First-principles data

Within DFT-r2SCAN, a Ga atom (bonded to 4 O; 3.77 Å from the defect) at an O vacancy holding one H (charge -1; as H on metal; the missing O was bonded to 2 In, 1 Ga and 1 Zn; nearest metals Ga at 1.7 Å, Zn at 2.6 Å, In at 2.6 Å, In at 3.0 Å and Zn at 3.4 Å) in underdense amorphous InGaZnO$_{4}$ of density 4.75 g/cm³ (remark: not checked against measurements; a learned potential made the glass; it may ionize in a larger cell; metals trap two of the electrons, and in HSE06 such forms are almost never as stable as charge +1; includes a lasting rearrangement of the glass; without the cell's charged background, about 0.2 eV higher per unit of positive charge; with the core hole its sign may differ) is found to have an initial-state Ga 1s binding-energy shift (relative to its element's mean in the defect-free film) of 0.05 eV and an initial-state Ga 1s binding-energy shift (relative to the same atom without the defect) of -0.16 eV.